Task: estimate the r²SCAN result for Ge3Sn5 in Fmm2.
Answer: lattice parameter a 8.795 Å, b 8.831 Å, length of lattice vector c 12.51 Å, crystal density 5.547 g/cc, average nearest-neighbor distance ⟨d_NN⟩ 2.614 Å and average distance from Sn to its 4 nearest neighbors 2.753 Å

Task: estimate the PBEsol result for Mn3Si in Pmmn (remark: doubtful).
Answer: lattice parameter a 4.082 Å, b 5.029 Å, length of lattice vector c 4.244 Å, crystal density 7.353 g/cc, average nearest-neighbor distance ⟨d_NN⟩ 2.421 Å and min. internuclear distance 2.413 Å
Experiment gives Mn3Si (cubic, Fm-3m) a density of 6.6 g/cm³.

Task: estimate the r²SCAN result for BaZn2B2O6 in P-1.
Answer: lattice parameter a 4.967 Å, b 5.142 Å and length of lattice vector c 6.896 Å

Task: estimate the r²SCAN result for Ta4Mo3 in R3m.
Answer: lattice parameter a 4.572 Å and length of lattice vector c 19.54 Å

Q: What does r²SCAN give for Pd2AuZn6 in P-62m?
A: The lattice parameter a is 7.402 Å and the length of lattice vector c is 2.792 Å.

Q: What does r²SCAN give for ZrTaN3 in Pnma?
A: The lattice parameter a is 5.736 Å, the b is 3.095 Å and the length of lattice vector c is 12.08 Å.

Q: What does r²SCAN give for Cd substituting for Cu in Ti4Cu2O in Fd-3m (1 in 8)?
A: The lattice parameter a is 11.47 Å, the average nearest-neighbor distance at the 12-coordinate dopant site is 2.782 Å and the atomic volume change ΔΩ/Ω_0 is 2.208 %.

Q: What does r²SCAN give for an Al atom occupying a Zn lattice site (site 2 of 4) in Zn4SeTe3 in P3m1 (25% Al substitution)?
A: The lattice parameter a is 4.361 Å, the length of lattice vector c is 13.52 Å, the average nearest-neighbor distance at the 4-coordinate dopant site is 2.598 Å and the atomic volume change ΔΩ/Ω_0 is 2.662 %.

Q: What does PBEsol give for PtPdNi2 in P4/mmm?
A: The lattice parameter a is 3.775 Å and the length of lattice vector c is 3.570 Å.

Q: What does r²SCAN give for a Bi atom occupying a Ge lattice site in Pt2Ge in I4/mmm (1 of 8 replaced)?
A: The lattice parameter a is 3.975 Å, the length of lattice vector c is 6.519 Å, the average nearest-neighbor distance at the 8-coordinate dopant site is 2.745 Å and the atomic volume change ΔΩ/Ω_0 is 3.381 %.

Task: estimate the rVV10 result for TeI4 in P-1.
Answer: lattice parameter a 7.107 Å, b 7.260 Å and length of lattice vector c 8.496 Å

Task: estimate the r2SCAN+D3(BJ) result for AlSe in Cm.
Answer: lattice parameter a 6.477 Å, b 3.740 Å, length of lattice vector c 8.488 Å, crystal density 3.539 g/cc, average nearest-neighbor distance ⟨d_NN⟩ 2.442 Å and average distance from Al to its 4 nearest neighbors 2.474 Å